Simulation summary

crystal	symmetry	case	theory	remark	E_seg (hexagonal stacking, 0.3 Å from the fault midplane toward the cation face) [eV]	site energy at 2.2 Å from the fault center toward the anion face (hexagonal stacking) [eV]
SiC	F-43m	Tl on Si's site at the intrinsic stacking fault on (111), charge -1, relative to its site in the bulk on the polar fault's lower-energy side	HSE06 on r2SCAN geometries (VASP)	not checked against measurements; uncertain by about 0.01 eV from the potential step across the fault	0.104	-0.034